| Crystal | Symmetry | Case | Theory | Work function [eV] |
|---|---|---|---|---|
| HfZrBi (110) | #107 | 10.6 Å thin film | r2SCAN | 3.78 |
| Hf3TiAs4 (11-20) | #156 | 9.3 Å thin film | HSE06 | 3.97 |
| TaGe2 (tantalum digermanide) | #180 | (11-20) surface plane, 9.1 Å thin film | vdW-DF3-opt1 | 4.36 |
| TiV2 | - | (110) thin film, ca. 9 Å thick | MS-PBEl | 4.58 |
| BaAg2Zn2 (100) | #139 | 9.4 Å thin film | HSE06 | 3.16 |
| CaIrSn | P-62m | (10-10) surface, 6.2 Å film | r2SCAN | 3.09 |
| MoPtNi2 (100) | #119 | 7.3 Å thin film | BEEF-vdW | 5.15 |
| Zr2Ta2WC5 (100) | #12 | 9.2 Å thin film | r2SCAN | 4.24 |